{"formula": "W4Ge3Si5", "sg": "Cm", "xc": "PET-MAD-S 1.6 (machine-learned potential)", "remark": "without LO-TO splitting", "maximum zone-center phonon frequency (no LO-TO splitting) [1/cm]": 405}
{"formula": "IrCr2SbO8", "sg": "No. 65", "case": "+1.5% [001] uniaxial strain, lateral dimensions fixed", "xc": "r2SCAN meta-GGA", "remark": "doubtful", "magnetization M [μB per atom]": 0.33}
{"formula": "CaLa2Zn6", "sg": "No. 191", "xc": "LDA+SOC", "average DOS within approximately ±0.2 eV of the Fermi level [states/eV per atom]": 0.730}
{"formula": "YScGa2N4", "sg": "R3m", "xc": "DFT (PBEsol)", "computed minimum direct band gap [eV]": 0.934}
{"formula": "Ga2Al3P5", "sg": "No. 8", "case": "uniaxial strain ∥ [100]: -0.75%", "xc": "GFN1-xTB (tight binding)", "V/N [Å^3/atom]": 21.7}
{"formula": "Zn2Hg2SeTe3", "sg": "No. 156", "xc": "HSE06 hybrid DFT", "computed minimum direct band gap [eV]": 0.391}
{"formula": "WP", "sg": "No. 225", "xc": "HSEsol", "average DOS within approximately ±0.2 eV of the Fermi level [states/eV per atom]": 0.893, "average electron speed at the Fermi level [10⁵ m/s]": 6.150}
{"formula": "ZrMoSi2C4", "sg": "P3m1", "xc": "HSE06 hybrid DFT", "average DOS within approximately ±0.2 eV of the Fermi level [states/eV per atom]": 0.145}
{"formula": "Sr3WO6", "sg": "No. 225", "case": "3 GPa", "xc": "CHGNet 0.3.0 (machine-learned potential)", "V/N [Å^3/atom]": 15.5}
{"formula": "Ti2IrPtNi2Ga2", "sg": "No. 115", "case": "at the lattice parameters of Ti2IrPtNi2Al2", "xc": "r2SCAN meta-GGA", "average DOS within approximately ±0.2 eV of the Fermi level [states/eV per atom]": 0.770}
{"formula": "Li8In", "sg": "I4/mmm", "case": "on the lattice of Li8Ag", "xc": "SCAN", "computed E_gap [eV]": 0.00}
{"formula": "HfTaF6", "sg": "Fm-3m", "xc": "r2SCAN meta-GGA", "remark": "doubtful: the cell is unstable against strain in DFT", "elastic constant C11 [GPa]": 269.6, "elastic constant C12 [GPa]": 23.01, "elastic constant C44 [GPa]": -20.13}